DFT results

We ran RPBE on interstitial N at the coincidence interface of tetragonal MoSi2(110) with N-terminated WC-type TaN(0001) (one solute atom per 0.71 nm², matched at 4:9 surface cells, rotated by 0.1°, TaN strained by 2.8% and 2.5%) (remark: not checked against measurements; an idealized interface, with no sites tried inside the TaN) and found that its segregation energy from an interstitial site in bulk MoSi2 (negative if bound) (most stable site) is -3.33 eV.
We ran r²SCAN on N interstitial at the (103)[010] symmetric tilt GB in C11b MoSi2 (one solute atom per 0.99 nm²) (remark: not checked against measurements) and found that its segregation energy from an interstitial site in bulk MoSi2 (negative if bound) (most stable site) is -1.38 eV.
When O interstitial at the coincidence-site-lattice interface between tetragonal MoSi2(110) and Ti-terminated TiN(111) (one solute atom per 0.71 nm², matched at 4:9 surface cells, rotated by 0.1°, TiN strained by 0.9% and 0.6%) is calculated with RPBE (remark: not checked against measurements; an idealized interface, with no sites tried inside the TiN), the segregation energy from an interstitial site in bulk MoSi2 (negative if bound) (most stable site) is -3.52 eV.
We ran RPBE on interstitial F at the metastable form of the coincidence interface of tetragonal MoSi2(110) with O-terminated α-quartz SiO2(0001) (one solute atom per 1.59 nm², matched at 9:7 surface cells, rotated by 19°, SiO2 strained by 4.4% and 4%) (remark: not checked against measurements; an idealized interface, with no sites tried inside the SiO2; the partner has distorted; the clean interface may be only metastable) and found that its segregation energy from an interstitial site in bulk MoSi2 (negative if bound) (most stable site) is -6.68 eV.